Computed values

Task: estimate the r2SCAN+rVV10 result for rhombohedral AgSbTe₃ in R-3m, no. 166.
Answer: formation energy -0.07 eV/atom

Task: estimate the PBEsol result for tetragonal MnFeNi₂B₂ in P-42m, no. 111.
Answer: formation energy -0.33 eV/atom

Task: estimate the r2SCAN+rVV10 result for cubic RhBi₃ in Im-3, no. 204.
Answer: formation energy -0.17 eV/atom

Q: What does r2SCAN give for triclinic Sr₃O₂(SO₄) in P-1, no. 2?
A: The formation energy is -2.52 eV/atom.

Q: What does HSE06 give for Ba2CePdO6 in Fm-3m?
A: The formation energy is -2.35 eV/atom.

Task: estimate the r2SCAN+rVV10 result for Cu4OI2 in Ccce.
Answer: formation energy -0.17 eV/atom

Q: What does r2SCAN+U give for rhombohedral LiMg₆CrV₆O₁₄ in R-3, no. 148?
A: The formation energy is -2.54 eV/atom.

Task: estimate the r2SCAN result for tetragonal W₉C in P4/mnc, no. 128.
Answer: formation energy 0.23 eV/atom

Q: What does r2SCAN+rVV10 give for monoclinic Ru₃Te₅ in C2/c, no. 15?
A: The formation energy is -0.26 eV/atom.

Task: estimate the r2SCAN+rVV10 result for TiCu4As2P2 in R-3m.
Answer: formation energy -0.30 eV/atom

Task: estimate the r2SCAN result for LaVAl2 in R-3m (no spin).
Answer: formation energy -0.22 eV/atom

Task: estimate the r2SCAN+rVV10 result for triclinic TiGeMoS₄ in P1, no. 1.
Answer: formation energy -0.99 eV/atom